a 5-atom Ta cluster on bare α-Al2O3(0001), unreacted with the surface
functional: rev-vdW-DF2
remark: the same calculation in r2SCAN+rVV10 missed its lab check; the flat form isn't level
energy of the heaped or upright form less the flat-lying form: -0.26 eV

single Ru adatom on the Rh(111) surface
functional: r2SCAN+rVV10
remark: this method missed its lab check on barriers; functionals disagree on its spin; the slab's magnetism may be an artefact
hopping diffusion barrier E_hop along the lowest-barrier direction: 0.140 eV